* m-ZrO2, complex of an interstitial hydrogen atom and an interstitial hydrogen atom, in its lowest form at each charge: HSE06 (remark: the pair may not be bound; not checked against measurements) lowest principal value of the force dipole tensor at defect charge q = +2, Fermi level at the top of the valence band (positive when it dilates the crystal) -2.6 eV, median eigenvalue of Pij for q = +2 and EF = Ev (positive = lattice expansion) 3.9 eV, P1 in the +2 charge state for EF = Ev (elastic dipole principal values ordered P1 ≥ P2 ≥ P3, positive for dilatation of the crystal) 11.6 eV
* polar orthorhombic HfO2 [Pca21, #29], complex of a fluorine substitutional on oxygen and an oxygen monovacancy, in its lowest form at each charge: r²SCAN (remark: not checked against measurements) lowest principal value of the force dipole tensor at defect charge q = -1, Fermi level at the top of the valence band (positive when it dilates the crystal) -3.7 eV, median eigenvalue of Pij for q = -1 and EF = Ev (positive = lattice expansion) 2.9 eV, P1 in the -1 charge state for EF = Ev (elastic dipole principal values ordered P1 ≥ P2 ≥ P3, positive for dilatation of the crystal) 5.0 eV
* HfZrO4 [Pc, #7], complex of a tungsten substitutional on hafnium and a zirconium monovacancy, an ordered alloy, in its lowest form at each charge: DD-r²SCAN (remark: not checked against measurements) lowest principal value of the force dipole tensor at defect charge q = -2, Fermi level at the top of the valence band (positive when it dilates the crystal) 3.3 eV, median eigenvalue of Pij for q = -2 and EF = Ev (positive = lattice expansion) 8.0 eV, P1 in the -2 charge state for EF = Ev (elastic dipole principal values ordered P1 ≥ P2 ≥ P3, positive for dilatation of the crystal) 11.3 eV
* α-quartz GeO2, interstitial hydrogen atom, in its lowest form at each charge: HSE06 (remark: not checked against measurements) lowest principal value of the force dipole tensor at defect charge q = +1, Fermi level at the top of the valence band (positive when it dilates the crystal) -2.0 eV, median eigenvalue of Pij for q = +1 and EF = Ev (positive = lattice expansion) 0.2 eV, P1 in the +1 charge state for EF = Ev (elastic dipole principal values ordered P1 ≥ P2 ≥ P3, positive for dilatation of the crystal) 1.7 eV
* 4H-SiC, sulfur substitutional on carbon, in its lowest form at each charge: HSE06 (remark: not checked against measurements) lowest principal value of the force dipole tensor at defect charge q = +2, Fermi level at the top of the valence band (positive when it dilates the crystal) 8.0 eV, median eigenvalue of Pij for q = +2 and EF = Ev (positive = lattice expansion) 16.8 eV, P1 in the +2 charge state for EF = Ev (elastic dipole principal values ordered P1 ≥ P2 ≥ P3, positive for dilatation of the crystal) 16.8 eV
* 2H-AlN, yttrium substitutional on aluminum, in its lowest form at each charge: r²SCAN (remark: not checked against measurements) minimum principal component of the elastic dipole tensor for q = 0 (positive = expansive) 13.4 eV, middle principal value of the elastic dipole tensor Pij at q = 0 (positive = expands the crystal) 18.5 eV, maximum eigenvalue of the elastic dipole tensor Pij for q = 0 (positive = expansive) 18.5 eV
* C [Fd-3m, #227], yttrium on a lattice site, in its lowest form at each charge: r²SCAN minimum principal component of the elastic dipole tensor for q = 0 (positive = expansive) 34.8 eV, middle principal value of the elastic dipole tensor Pij at q = 0 (positive = expands the crystal) 47.3 eV, maximum eigenvalue of the elastic dipole tensor Pij for q = 0 (positive = expansive) 64.8 eV
* Si-I, interstitial germanium atom, in the lowest form on its migration path: HSE06 (remark: a rival form or path lies close; the same calculation in r2SCAN missed its lab check) minimum principal component of the elastic dipole tensor for q = 0 (positive = expansive) 4.7 eV, middle principal value of the elastic dipole tensor Pij at q = 0 (positive = expands the crystal) 7.3 eV, maximum eigenvalue of the elastic dipole tensor Pij for q = 0 (positive = expansive) 16.1 eV
* alpha-Al2O3 [R-3c, #167], hafnium substitutional on aluminum, in its lowest form at each charge: HSE06 (remark: the supercell may bias an open shell's anisotropy; not checked against measurements) minimum principal component of the elastic dipole tensor for q = 0 (positive = expansive) 11.7 eV, middle principal value of the elastic dipole tensor Pij at q = 0 (positive = expands the crystal) 21.6 eV, maximum eigenvalue of the elastic dipole tensor Pij for q = 0 (positive = expansive) 21.6 eV
* zinc blende GaAs, arsenic interstitial, in its lowest form at each charge: r²SCAN minimum principal component of the elastic dipole tensor for q = 0 (positive = expansive) 6.4 eV, middle principal value of the elastic dipole tensor Pij at q = 0 (positive = expands the crystal) 13.5 eV, maximum eigenvalue of the elastic dipole tensor Pij for q = 0 (positive = expansive) 16.8 eV
* theta-TaN [P-6m2], Sn on Ta's site: RPBE (remark: a doubtful electronic state; not checked against measurements) lowest eigenvalue of the elastic dipole tensor (positive for lattice expansion) 7.6 eV, intermediate principal elastic dipole component (sign convention: positive = expansive) 7.6 eV, maximum eigenvalue of the elastic dipole tensor Pij (positive = expansive) 17.2 eV
* beta-Si3N4 [P63/m, #176], cadmium substitutional on silicon, in its lowest form at each charge: HSE06 (remark: the supercell may bias an open shell's anisotropy; not checked against measurements) lowest principal value of the force dipole tensor at defect charge q = -1, Fermi level at the top of the valence band (positive when it dilates the crystal) 19.2 eV, median eigenvalue of Pij for q = -1 and EF = Ev (positive = lattice expansion) 25.7 eV, P1 in the -1 charge state for EF = Ev (elastic dipole principal values ordered P1 ≥ P2 ≥ P3, positive for dilatation of the crystal) 30.3 eV